[r²SCAN+U] Na3V(CO3)(PO4) [P21/m]: m*_DOS (electrons) = 0.62 m0, effective density of states in the conduction band at 300 K = 1.2e+19 per cm³, ΔE to next CB (same spin) = 0.93 eV, density-of-states mass m_d* for holes = 27 m0, valence band effective density of states N_v at 300 K = 3.4e+21 per cm³, separation of the two highest valence bands in the VBM spin channel = 0.02 eV
[r2SCAN meta-GGA] SrPdGaGe2 [I-4m2]: formation enthalpy = -0.57 eV atom⁻¹
[r2SCAN meta-GGA] Y2MnCuC [P4/mmm]: Y-4d N(E_F) per eV per Y atom = 0.52, Mn-3d N(E_F) per eV per Mn atom = 0.23, Cu-3d N(E_F) per eV per Cu atom = 0.070, C-2p N(E_F) per eV per C atom = 0.054
[r²SCAN+U] Ag3FeO4 [I-42m]: EFG V_zz (Fe) = 1.57 ×10²¹ V/m², η_Q(Fe) = 0.00, EFG V_zz (O) = 1.98 ×10²¹ V/m², η_Q(O) = 0.53, magnitude of C_Q(O) = 1.22 MHz, highest ν_NQR(O) = 0.349 MHz